Within ωB97X-D3(BJ), gaseous Ti(OMe)4(OMe2) (name: (dimethyl ether)tetramethoxotitanium) is found to have a Hirshfeld charge on the Ti atom of 0.60 e, a least positive Hirshfeld charge on one methoxo ligand of -0.21 e, a most positive Hirshfeld charge on one methoxo ligand of -0.17 e and a Hirshfeld charge on the dimethyl ether ligand of 0.17 e.